formula, method, result
Si(110)–Ta interface, r²SCAN, interface energy 0.276 J/m²
La on InGaAs2(110), r²SCAN, interface energy -3.36 J/m²
TiSi2 on Cd2SeTe(001), r²SCAN, interface energy 1.02 J/m²
CdZnTe2(110)–Ti2AlC interface, r²SCAN, interface energy 0.00837 J/m²
AlGaSb2(110)–Cd interface, r²SCAN, interface energy 0.469 J/m²
AlAs(001)–V interface, r²SCAN, interface energy 0.640 J/m²
Sr on InAs(001), r²SCAN, interface energy -3.70 J/m²
CdSe(000-1)–Ti interface, r²SCAN, interface energy -1.39 J/m²
Ga2AsSb(001)–TaSi2 interface, r²SCAN, interface energy 1.54 J/m²
TaSi2 on InGaAs2(001), r²SCAN, interface energy 1.44 J/m²
TiSi2 on BeTe(001), r²SCAN, interface energy 1.28 J/m²
Si(001)–Ru interface, r²SCAN, interface energy -0.498 J/m²
TiSi on InAs(110), r²SCAN, interface energy 0.837 J/m²
Cr3Si on Ge(001), r²SCAN, interface energy 2.26 J/m²
In2AsP(001)–Y3Ge5 interface, r²SCAN, interface energy -0.384 J/m²
BeTe(001)–Mo3Si interface, r²SCAN, interface energy 1.69 J/m²
interface between copper and niobium, r²SCAN, interface energy 0.506 J/m²; work of separation 3.27 J/m²
InGaP2(110)–PtSi interface, r²SCAN, interface energy 0.788 J/m²
InGaP2(001)–Sc interface, r²SCAN, interface energy -3.69 J/m²
BeTe(001)–NbB2 interface, r²SCAN, interface energy 1.39 J/m²
InGaAs2(001)–Ag interface, r²SCAN, interface energy 0.794 J/m²
AlGaSb2(110)–In interface, r²SCAN, interface energy 0.264 J/m²
W on Ge(111), r²SCAN, interface energy 1.73 J/m²
ZnS(110)–Ga interface, r²SCAN, interface energy 0.383 J/m²